Crystal & Symmetry & Case & Functional & Remark & Result \\
\hline
gallium(III) nitride & P63mc & ordered alloy formed by replacing 1 out of every 8 Ga atoms with Fe, wurtzite, charge-neutral Ga7FeN8 supercell, space group P3m1, uniaxial tension along [0001], other stress components relaxed & r2SCAN & - & net magnetic moment M per 16-atom cell at tensile strain ε = 12.5% 5 μ_B; net magnetic moment M per 16-atom cell at tensile strain ε = 13.9% 5 μ_B; net magnetic moment M per 16-atom cell at tensile strain ε = 15% 5 μ_B; net magnetic moment M per 16-atom cell at tensile strain ε = 15.6% 5 μ_B; net magnetic moment M per 16-atom cell at tensile strain ε = 16.2% 5 μ_B; net magnetic moment M per 16-atom cell at tensile strain ε = 17.5% 5 μ_B \\
amorphous form of Ga2O3 & - & Ga atom (neighbours O at 1.86, 1.86 and 1.92 Å; nearest metal Ga at 2.76 Å; 2.95 Å from the defect) with the most spin in its sphere at an O vacancy holding one H (charge 0; as H on metal; the missing O was bonded to 3 Ga; nearest metals Ga at 1.9 Å, Ga at 2.0 Å, Ga at 3.0 Å, Ga at 3.0 Å and Ga at 3.0 Å) & r2SCAN & not checked against measurements; a learned potential made the glass; this method's Ga and In couplings were 30 to 70% too small in two measured radicals; the isotropic part lacks core polarization; this form is never the stable one in HSE06 & isotropic hyperfine coupling a_iso of gallium-69 3416 MHz; principal ⁶⁹Ga hyperfine coupling constant of smallest magnitude 3342 MHz; principal ⁶⁹Ga hyperfine coupling constant of intermediate magnitude 3345 MHz; gallium-69 principal hyperfine parameter A of largest magnitude 3561 MHz \\